At the AMSET (on r2SCAN's bands) level, ordered Ga₀.₇₅Al₀.₂₅Se (P6₃mc, No. 186) (light: 405, lifetime: 1, gap: G0W0, bands: semilocal) shows an electron mobility in the cell of 91.2 cm2/V·s and a hole mobility (μh) of the cell's absorber of 77.4 cm2/V·s.